Calculated properties

Task: estimate the r2SCAN+rVV10 result for Ac2SnAt2 (R-3m).
Answer: Bader volume averaged over Ac sites 29.7 Å³, Bader volume averaged over Sn sites 50.4 Å³ and Bader volume averaged over At sites 58.5 Å³